Calculated properties

Task: estimate the rev-vdW-DF2 result for the reaction Hf(CH3O)(MeCp)2(NH)* → Hf(CH3O)(MeCp)2N* + H* on Hf/N-terminated HfN(100).
Answer: N-H separation at the saddle point for the dissociating bond 1.51 Å, abs(ν_imag) at the TS, rigid slab 1363 1/cm, net Bader charge of the adsorbate at the transition state -1.26 e and zero-point energy contribution to the forward activation barrier -0.08 eV